Within r2SCAN, copper interstitial in amorphous WO3 (charge +1, mean over cells' lowest sites) (remark: this method missed its lab check; a learned potential made the glass) is found to have a first-neighbour distance of the Cu atom of 1.92 Å.
an extra Cu atom in amorphous GeSe2 (charge -1, mean over cells' lowest sites) was studied in r2SCAN (remark: this method missed its lab check; a learned potential made the glass; the guest binds to a flaw of the glass in some cells), where its first-neighbour distance of the Cu atom equals 2.31 Å.
Cu_Si at the C-core 90° Shockley partial in the basal plane of silicon carbide (space group P6_3mc) (4H polytype, Burgers vector 1/3⟨1-100⟩, line along ⟨11-20⟩, glide plane (0001), core structure: glide set, with the double-period reconstruction, one defect per 12.3 Å of line) was studied in r2SCAN, where its nearest-neighbour distance of Cu in the bulk, charge state -1 equals 1.99 Å, its Löwdin charge of Cu in the bulk, charge state -1 equals 1.12 e and its Hirshfeld magnetic moment of Cu in the bulk in charge state -1 equals 0.62 μB.
Within r2SCAN, an extra Cu atom in OSG (SiCOH) in which one quarter of the bridges are CH2 (charge +2, mean over cells' lowest sites) (remark: this method missed its lab check; the glass is a bond-switching model; an electronic state is unsure) is found to have a first-neighbour distance of the Cu atom of 1.90 Å.
Cu_i in a-SiOCN:H (11% H) (charge -1, mean over cells' lowest sites) was studied in r2SCAN (remark: this method missed its lab check; the glass is a bond-switching model), where its first-neighbour distance of the Cu atom equals 1.63 Å.
Within r2SCAN, copper interstitial in amorphous Al3O3N (charge -1, mean over cells' lowest sites) (remark: this method missed its lab check; a learned potential made the glass) is found to have a first-neighbour distance of the Cu atom of 1.98 Å.
Within r2SCAN, copper interstitial in amorphous Si4O5N2 (charge -1, mean over cells' lowest sites) (remark: this method missed its lab check; a learned potential made the glass) is found to have a first-neighbour distance of the Cu atom of 1.83 Å.
Within r2SCAN, interstitial Cu atom at an edge-type threading dislocation (a-type) in gallium(III) nitride (space group P6_3mc) (Burgers vector 1/3⟨11-20⟩, line along [0001], glide plane (1-100), core structure: 5/7 ring, one defect per 10.4 Å of line) is found to have a d_NN(Cu) at the dislocation core, q = +1 of 1.94 Å, a q_Löwdin(Cu) at the dislocation core, defect charge q = +1 of 0.93 e, a lowest-energy site to core center distance (q = +1) of 0.5 Å and a Voronoi excess volume, before segregation, of its most favourable core site at charge +1 of 4.8 %.
an additional copper atom in an a-C:H matrix with 36 atomic percent hydrogen (charge +1, mean over cells' lowest sites) was studied in r2SCAN (remark: this method missed its lab check; the glass is a bond-switching model), where its first-neighbour distance of the Cu atom equals 2.02 Å.
Within r2SCAN, substitutional Cu on the Ga site at the Ga-core 30° Shockley partial in gallium(III) arsenide (space group F-43m) (Burgers vector 1/6⟨112⟩, line along ⟨110⟩, glide plane (111), core structure: glide set, with its core atoms paired along the line, one defect per 16.0 Å of line) is found to have a nearest-neighbour distance of Cu in the bulk, charge state -2 of 2.35 Å and a Löwdin charge of Cu in the bulk, charge state -2 of 0.74 e.
Within r2SCAN, an interstitial Cu impurity in hydrogenated silicon nitride dielectric (amorphous SiN:H, [H] = 20 at.%) (charge 0, mean over cells' lowest sites) (remark: this method missed its lab check; the glass is a bond-switching model; the guest binds to a flaw of the glass in some cells) is found to have a first-neighbour distance of the Cu atom of 1.85 Å.
Within r2SCAN, an extra Cu atom in amorphous SiOₓ with x = 1.75 (charge +2, mean over cells' lowest sites) (remark: this method missed its lab check; the glass is a bond-switching model; charge or spin leaves the guest in some cells) is found to have a first-neighbour distance of the Cu atom of 1.99 Å.
an extra Cu atom in amorphous Nb2O5 (charge +2, mean over cells' lowest sites) was studied in r2SCAN (remark: this method missed its lab check; a learned potential made the glass), where its first-neighbour distance of the Cu atom equals 1.94 Å.
Within r2SCAN, copper interstitial in amorphous SiO2 (charge +2, mean over cells' lowest sites) (remark: this method missed its lab check; a learned potential made the glass) is found to have a first-neighbour distance of the Cu atom of 1.95 Å.
copper interstitial in amorphous Zr2Al2O7 (charge -1, mean over cells' lowest sites) was studied in r2SCAN (remark: this method missed its lab check; a learned potential made the glass; charge or spin leaves the guest in some cells), where its first-neighbour distance of the Cu atom equals 1.91 Å.
Within r2SCAN, an extra Cu atom in amorphous GeSe (charge -1, mean over cells' lowest sites) (remark: this method missed its lab check; a learned potential made the glass) is found to have a first-neighbour distance of the Cu atom of 2.36 Å.